With HSE06, we obtain for SrHfNiAs2 in I-4m2 (remark: doubtful) a me* of 0.78 m0.
With r²SCAN, we obtain for monoclinic CaIn2OS3 in Cm a me* of 0.29 m0.
With r²SCAN, we obtain for SrVNO2 in Ima2 a me* of 0.87 m0.
Calculations on trigonal Be4CdMgTe6 in P3m1 with MS0 yield a me* of 0.43 m0.
With PBEsol, we obtain for tetragonal C6Si5Sn in P-4m2 (remark: doubtful: two programs disagree under PBEsol) a me* of 0.36 m0.
With PBEsol, we obtain for Ba4SSe3 in R-3m a me* of 0.40 m0.
Calculations on orthorhombic HNSr in Cmcm with r²SCAN yield a me* of 0.33 m0.
With r²SCAN, we obtain for rhombohedral BeCdO4Zn2 in R3m a me* of 0.25 m0.
With r²SCAN, we obtain for La4Se3SCl4 in Pm a me* of 0.71 m0.
With r²SCAN, we obtain for Zn2Pb3S3Se2 in R-3m a me* of 0.21 m0.
Calculations on monoclinic CsHSe in P21/m with r2SCAN+D3(BJ)-ATM yield a me* of 0.38 m0.
With r²SCAN, we obtain for monoclinic B2MgS2Se2 in Cm a me* of 0.55 m0.